DFT results

At the GGA-PBEsol level, IrCo2NiGe4 [Pm] shows an average distance from the Ir site to its 10 nearest neighbors of 2.617 Å.